DFT results

r2SCAN+U gives O8Se2Ti3Y3 (#11) a 4d orbital population per Y atom (occupied states) of 1.2, an occupied Y 4d band center relative to the valence band maximum of -4.02 eV, a 3d orbital population per Ti atom (occupied states) of 2.0, an occupied Ti 3d band center relative to the valence band maximum of -4.97 eV, a 2p orbital population per O atom (occupied states) of 4.9 and an occupied O 2p band center relative to the valence band maximum of -4.80 eV. DFT (r2SCAN) predicts that P4Pd4Ti2Zr (#6) has a 4d orbital population per Zr atom (occupied states) of 3.1, an occupied Zr 4d band center relative to the Fermi level of -3.26 eV, a 3d orbital population per Ti atom (occupied states) of 2.9, an occupied Ti 3d band center relative to the Fermi level of -2.36 eV, a 4d orbital population per Pd atom (occupied states) of 9.2 and an occupied Pd 4d band center relative to the Fermi level of -4.08 eV. DFT (r2SCAN) gives AsPd3Sn2 (#36) a 4s orbital population per As atom (occupied states) of 1.7, an occupied As 4s band center relative to the Fermi level of -11.71 eV, a 4p orbital population per As atom (occupied states) of 3.5 and an occupied As 4p band center relative to the Fermi level of -4.16 eV. DFT (r2SCAN) predicts that K3Lu(PO4)2 (P21/m) has a 3p orbital population per K atom (occupied states) of 6.0, an occupied K 3p band center relative to the valence band maximum of -11.44 eV, a 5d orbital population per Lu atom (occupied states) of 1.2, an occupied Lu 5d band center relative to the valence band maximum of -3.58 eV, a 4f orbital population per Lu atom (occupied states) of 14 and an occupied Lu 4f band center relative to the valence band maximum of -1.75 eV. DFT (r2SCAN) predicts that AuHLa (#129) has a 1s orbital population per H atom (occupied states) of 1.1 and an occupied H 1s band center relative to the Fermi level of -4.40 eV. DFT (r2SCAN) predicts that Ga4InMg3 (#51) has a 4p orbital population per Ga atom (occupied states) of 2.5 and an occupied Ga 4p band center relative to the Fermi level of -3.29 eV. DFT (r2SCAN) gives CaO3Se (#14) a 4p orbital population per Se atom (occupied states) of 2.1, an occupied Se 4p band center relative to the valence band maximum of -4.79 eV, a 2p orbital population per O atom (occupied states) of 5.0 and an occupied O 2p band center relative to the valence band maximum of -2.54 eV. DFT (r2SCAN) predicts that high-temperature cubic ClO4Rb has a 4p orbital population per Rb atom (occupied states) of 6.0, an occupied Rb 4p band center relative to the valence band maximum of -8.18 eV, a 3p orbital population per Cl atom (occupied states) of 1.4, an occupied Cl 3p band center relative to the valence band maximum of -6.98 eV, a 2p orbital population per O atom (occupied states) of 4.7 and an occupied O 2p band center relative to the valence band maximum of -2.56 eV. r2SCAN+U gives CoO4S (#152) a 3d orbital population per Co atom (occupied states) of 7.2, an occupied Co 3d band center relative to the valence band maximum of -2.42 eV, a 3p orbital population per S atom (occupied states) of 1.2, an occupied S 3p band center relative to the valence band maximum of -6.88 eV, a 2p orbital population per O atom (occupied states) of 4.9 and an occupied O 2p band center relative to the valence band maximum of -3.63 eV. DFT (r2SCAN) predicts that CuInZr (#63) has a 5p orbital population per In atom (occupied states) of 2.5 and an occupied In 5p band center relative to the Fermi level of -3.17 eV. DFT (r2SCAN) predicts that La2MgSc (#99) has a 5d orbital population per La atom (occupied states) of 2.5, an occupied La 5d band center relative to the Fermi level of -0.97 eV, a 4f orbital population per La atom (occupied states) of 0.1, an occupied La 4f band center relative to the Fermi level of -0.59 eV, a 3d orbital population per Sc atom (occupied states) of 1.8 and an occupied Sc 3d band center relative to the Fermi level of -0.81 eV. DFT (r2SCAN) predicts that Sr5GaGe2 (I4/mcm) has a 4p orbital population per Ge atom (occupied states) of 4.0 and an occupied Ge 4p band center relative to the Fermi level of -1.39 eV. DFT (r2SCAN) predicts that O3SrZr (#74) has a 4d orbital population per Zr atom (occupied states) of 1.8, an occupied Zr 4d band center relative to the valence band maximum of -2.66 eV, a 2p orbital population per O atom (occupied states) of 5.1 and an occupied O 2p band center relative to the valence band maximum of -1.58 eV. DFT (r2SCAN) gives AgAlBa2Zn2 (#72) a 5p orbital population per Ba atom (occupied states) of 6.0, an occupied Ba 5p band center relative to the Fermi level of -14.06 eV, a 4d orbital population per Ag atom (occupied states) of 9.9, an occupied Ag 4d band center relative to the Fermi level of -4.90 eV, a 3d orbital population per Zn atom (occupied states) of 10 and an occupied Zn 3d band center relative to the Fermi level of -7.23 eV. DFT (r2SCAN) predicts that Sc4Rh7Sb6 (Im-3m) has a 3d orbital population per Sc atom (occupied states) of 1.8, an occupied Sc 3d band center relative to the Fermi level of -2.70 eV, a 4d orbital population per Rh atom (occupied states) of 8.5, an occupied Rh 4d band center relative to the Fermi level of -3.02 eV, a 5s orbital population per Sb atom (occupied states) of 1.5 and an occupied Sb 5s band center relative to the Fermi level of -10.71 eV. r2SCAN+rVV10 gives C4H8Br2CdN8 (#14) a 1s orbital population per H atom (occupied states) of 0.5, an occupied H 1s band center relative to the valence band maximum of -7.73 eV, a 4p orbital population per Br atom (occupied states) of 5.7 and an occupied Br 4p band center relative to the valence band maximum of -1.15 eV. DFT (r2SCAN) predicts that As4Co4Zr3 (#6) has a 4p orbital population per As atom (occupied states) of 3.8 and an occupied As 4p band center relative to the Fermi level of -4.44 eV. DFT (r2SCAN) predicts that TaMnCoRu (F-43m) has a 5d orbital population per Ta atom (occupied states) of 3.9, an occupied Ta 5d band center relative to the Fermi level of -3.17 eV, a 3d orbital population per Mn atom (occupied states) of 5.6, an occupied Mn 3d band center relative to the Fermi level of -2.84 eV, a 3d orbital population per Co atom (occupied states) of 7.8 and an occupied Co 3d band center relative to the Fermi level of -2.39 eV. r2SCAN+rVV10 gives InTe2Y (#10) a 5p orbital population per Te atom (occupied states) of 4.6 and an occupied Te 5p band center relative to the valence band maximum of -2.52 eV. DFT (r2SCAN) gives Ga2PtTi2 (#127) a 3d orbital population per Ti atom (occupied states) of 2.9, an occupied Ti 3d band center relative to the Fermi level of -1.65 eV, a 5d orbital population per Pt atom (occupied states) of 8.9, an occupied Pt 5d band center relative to the Fermi level of -3.87 eV, a 4s orbital population per Ga atom (occupied states) of 1.1 and an occupied Ga 4s band center relative to the Fermi level of -7.34 eV. r2SCAN+U+rVV10 predicts that C6H4CuN2O10 (#15) has a 2p orbital population per N atom (occupied states) of 1.9, an occupied N 2p band center relative to the valence band maximum of -7.65 eV, a 1s orbital population per H atom (occupied states) of 0.3 and an occupied H 1s band center relative to the valence band maximum of -7.70 eV. DFT (r2SCAN) gives Sc4Co2IrCu (R-3m) a 3d orbital population per Sc atom (occupied states) of 2.0, an occupied Sc 3d band center relative to the Fermi level of -2.13 eV, a 3d orbital population per Co atom (occupied states) of 7.8, an occupied Co 3d band center relative to the Fermi level of -2.01 eV, a 5d orbital population per Ir atom (occupied states) of 8.1 and an occupied Ir 5d band center relative to the Fermi level of -3.04 eV. r2SCAN+rVV10 predicts that Br8Sn2Zr (#12) has a 4d orbital population per Zr atom (occupied states) of 2.5, a 5s orbital population per Sn atom (occupied states) of 1.9, an occupied Sn 5s band center relative to the valence band maximum of -4.71 eV, a 5p orbital population per Sn atom (occupied states) of 1.4, a 4p orbital population per Br atom (occupied states) of 5.3 and an occupied Br 4p band center relative to the valence band maximum of -1.88 eV. DFT (r2SCAN) predicts that Rh2In (Pnma) has a 4d orbital population per Rh atom (occupied states) of 8.3, an occupied Rh 4d band center relative to the Fermi level of -2.14 eV, a 5s orbital population per In atom (occupied states) of 1.0, an occupied In 5s band center relative to the Fermi level of -6.43 eV, a 5p orbital population per In atom (occupied states) of 2.0 and an occupied In 5p band center relative to the Fermi level of -3.59 eV. DFT (r2SCAN) gives TiRhGa (P-62m) a 3d orbital population per Ti atom (occupied states) of 2.8, an occupied Ti 3d band center relative to the Fermi level of -2.08 eV, a 4d orbital population per Rh atom (occupied states) of 8.3, an occupied Rh 4d band center relative to the Fermi level of -3.17 eV, a 4s orbital population per Ga atom (occupied states) of 1.1 and an occupied Ga 4s band center relative to the Fermi level of -7.18 eV. DFT (r2SCAN) predicts that NaP2S6Tb (#2) has a 5d orbital population per Tb atom (occupied states) of 1.7, a 3p orbital population per P atom (occupied states) of 2.9, a 3p orbital population per S atom (occupied states) of 4.6 and an occupied S 3p band center relative to the valence band maximum of -2.20 eV. DFT (r2SCAN) gives Mn3Ni2RhAs3 (Amm2) a 4s orbital population per As atom (occupied states) of 1.6, an occupied As 4s band center relative to the Fermi level of -12.67 eV, a 4p orbital population per As atom (occupied states) of 4.0 and an occupied As 4p band center relative to the Fermi level of -5.02 eV. DFT (r2SCAN) predicts that Al2InNi9 (#123) has a 3p orbital population per Al atom (occupied states) of 2.4 and an occupied Al 3p band center relative to the Fermi level of -4.32 eV. DFT (r2SCAN) gives S3TaTi (#11) a 3d orbital population per Ti atom (occupied states) of 2.8, an occupied Ti 3d band center relative to the Fermi level of -3.01 eV, a 5d orbital population per Ta atom (occupied states) of 4.0, a 3p orbital population per S atom (occupied states) of 4.5 and an occupied S 3p band center relative to the Fermi level of -4.57 eV. DFT (r2SCAN) gives BaLa2H8 (Immm) a 1s orbital population per H atom (occupied states) of 1.3 and an occupied H 1s band center relative to the valence band maximum of -2.30 eV. r2SCAN+rVV10 gives C10H16N2O9S3 (#2) a 2p orbital population per C atom (occupied states) of 2.8, an occupied C 2p band center relative to the valence band maximum of -4.81 eV, a 1s orbital population per H atom (occupied states) of 0.7, an occupied H 1s band center relative to the valence band maximum of -4.83 eV, a 2p orbital population per O atom (occupied states) of 4.7 and an occupied O 2p band center relative to the valence band maximum of -2.83 eV. DFT (r2SCAN) predicts that Ag5Au2Zn4 (#12) has a 4d orbital population per Ag atom (occupied states) of 9.9, an occupied Ag 4d band center relative to the Fermi level of -5.15 eV, a 5d orbital population per Au atom (occupied states) of 9.8, an occupied Au 5d band center relative to the Fermi level of -4.84 eV, a 3d orbital population per Zn atom (occupied states) of 10 and an occupied Zn 3d band center relative to the Fermi level of -7.79 eV.